formula; symmetry; system; theory; remark; pair binding energy (positive when binding is favorable) [eV]
Ru; P63/mmc; Mo-F pair (Mo on Ru's site and F off-centre on a vacant Ru site), 96-site supercell, 2.08 Å apart, on lattice sites 2.65 Å apart, sharing 2 host neighbours, F beside 2 Ru; RPBE on rescaled r²SCAN geometries; "the same calculation in r2SCAN missed its lab check on indium's pairs in Cu and Ag; may include binding to the vacancy beside F; the interaction reaches far, so further shells and periodic images may matter"; 0.410
molybdenum; Im-3m, No. 229; Cl_Mo–S_Mo defect pair, 108-site supercell, 2.84 Å apart on lattice sites 2.73 Å apart, no shared host neighbours; PBEsol on rescaled r²SCAN geometries; the same calculation in r2SCAN missed its lab check on indium's pairs in Cu and Ag; 0.683